Crystal, Method, Remark, Result
Al(111) deposited on Xe(111), r²SCAN+rVV10, this method failed a lab check: work of separation, work of separation 0.175 J/m²
"rhombohedral Al2O3(0001) deposited on Si2N2O(110), coincidence cell 2", r²SCAN+rVV10, -, work of separation 2.11 J/m²; shortest distance across 1.66 Å; interface dipole -0.996 eV
"Pt(111) deposited on NbO(110), coincidence cell 3", r²SCAN+rVV10, -, work of separation 3.50 J/m²; shortest distance across 2.45 Å; contact potential 3.29 eV
LaOF(101) deposited on ThO2(111), r²SCAN+rVV10, -, work of separation 1.82 J/m²; shortest distance across 2.38 Å; interface dipole -0.146 eV